Calculated properties

formula & symmetry & system & functional & total spin magnetic moment of the cell [μB] & max. atomic spin moment m$_s$ [μB] \\
\hline
beta-MgMoO4 & C2/m & Ni substituting for Mo (site 2 of 2), 1 in 4 & r2SCAN meta-GGA & 4 & 1.359 \\
orthorhombic rubidium potassium gold antimonide RbKAuSb & Amm2, orthorhombic & Sn on the Sb site (SnSb) (10-fold site), site fraction 1/8 & GGA-PBEsol & 1 & 0.147 \\